1. monoclinic La18Ni12O41 [Cm, No. 8], O_{i} defect: r²SCAN+U O binding energy (one added atom) 1.61 eV, effective volume of one added oxygen atom -6.5 Å3, change in total magnetization of the cell upon insertion of one O atom 0.00 Bohr magnetons, absolute value of the volume change upon addition of a single oxygen atom 6.5 Å3
2. Cd5Se4S [P3m1], Sb on S's site: r²SCAN+rVV10, against HSE06's band edges acceptor transition level relative to the valence band maximum 0.82 eV, deepest defect level measured from the nearest band edge 0.75 eV
3. hexagonal aluminum monosulfide [P6_3/mmc, No. 194]: r²SCAN+rVV10 mean atomic volume 21.9 Å³/atom
4. Zr4SiC2 [Cmcm]: a learned potential, on slabs that it relaxed and DFT didn't mean surface energy γ of the equilibrium morphology (slabs relaxed by ML force field, not by DFT) 2.265 J m⁻², area fraction of the dominant facet family in the Wulff shape (MLIP-relaxed slabs, no DFT relaxation) 44 %, equilibrium morphology flatness from MLFF-optimised slabs without DFT re-optimisation 1.02, elongation of the Wulff construction from slabs optimized with a machine learning interatomic potential but not with DFT 1.05, Wulff shape sphericity (MLIP-relaxed slabs, no DFT relaxation) 0.92
5. monoclinic Ag2CdSiTeSe3 [Cm, No. 8]: HSE06 mean atomic volume 27.3 Å³/atom
6. monoclinic PdAg8Ge7Si8P24 [Cm, No. 8]: r²SCAN formation energy from the elements -0.08 eV per atom
7. tetragonal ZrCuGe2 (112) [P4/nmm, No. 129]: RPBE (remark: on (112), C next to Cu, O to Cu and Zr) DFT-RPBE energy of side-by-side CO2 dissociation products 0.04 eV
8. monoclinic Na2MgSiO4 [Pc, No. 7]: HSE06 theoretical Eg (direct) 5.83 eV
9. 1T-chromium ditelluride, transition: Curie: r²SCAN+rVV10 fit to orders mean-field Curie temperature from energy mapping 569 K, Weiss constant from a fit to ordered spin states 569 K, magnon bandwidth from energy mapping 153 meV, spin wave stiffness coefficient from exchange constants fitted to spin configurations 384 meV Å²
10. Tl2ErCl5 [Pnma], (100) surface: r²SCAN+rVV10 (remark: 4f levels left out) valence band maximum below the vacuum level 6.45 eV
11. guanajuatite (bismuth(III) selenide), Ge_{Bi} defect: the study of a defect (r²SCAN+rVV10, along one configuration coordinate) full width at half height of the defect luminescence band at room temperature 0.25 eV, Huang-Rhys factor of the defect 10.9
12. hexagonal HoY3 [P6_3/mmc, No. 194]: r²SCAN energy cost of the most favourable interchange of two atoms of different species 0.00 eV